r²SCAN + T-matrix and Boltzmann transport run on wurtzite AlN (P63mc), Cr on Al's site, charge +1, 2 unpaired electrons, no free-carrier scattering, 1e20 defects/cm³, averaged over directions (remark: this method missed its lab check on dopants that give free carriers; the defect's scattering is probably a little low; leaves out scattering by the defect's spin or reorientation) finished: lattice thermal conductivity κ_L at 300 K including only the force-constant perturbation of the defect = 290 W m-1 K-1
PBEsol (partly with r²SCAN force constants) + T-matrix and Boltzmann transport run on zincblende SiC, Cd(Si) defect, charge state -2, free-carrier scattering neglected (remark: the same calculation in r2SCAN missed its lab check on dopants that give free carriers; the defect's scattering is probably a little low; may not be converged in the phonon mesh; rough, as it's largely extrapolated to long waves; from a small supercell, whose images affect the defect strongly) finished: lattice part of the thermal conductivity at 300 K with 1 × 10²¹ defects per cm³ = 62.2 W m-1 K-1